DFT results

| compound | space group | case | method | remark | defect formation enthalpy ΔHf [eV] |
|---|---|---|---|---|---|
| ordered Si₀.₅Ge₀.₂₅Sn₀.₂₅ | P3m1 | neutral vacant Si site (Va_Si) (next to 1 Ge and 3 Sn), 36-atom cell, from the pure elements | PET-OMat-S (machine-learned potential) | - | 1.35 |
| La₂PbSnO₆ (lanthanum lead tin oxide) | R3̄ | neutral vacant La site (Va_La), 30-atom cell, from the pure elements | AM05 | doubtful: it includes the strain energy of another functional's geometry | 9.80 |